Calculated properties

r²SCAN gives the 193Ir Mössbauer spectrum of rhombohedral SrNi2Ir (R3m, #160) an isomer shift at Ir nuclei with respect to a metallic Ir absorber of 2.11 mm/s.
r²SCAN predicts that the 193Ir Mössbauer spectrum of tetragonal ZrFeIr4Zn2 (P4/mmm, #123) has an isomer shift at Ir nuclei with respect to a metallic Ir absorber of -0.34 mm/s.